Calculated properties

the (41-52) twin boundary in WC-type TaN | r²SCAN (remark: not checked against measurements) | Griffith work of fracture of the perfect crystal on the boundary planes 6.60 J m⁻²
Σ37 (610)[001] symmetric tilt grain boundary in fcc Au | r²SCAN (remark: not checked against measurements) | Griffith work of fracture of the perfect crystal on the boundary planes 2.16 J m⁻²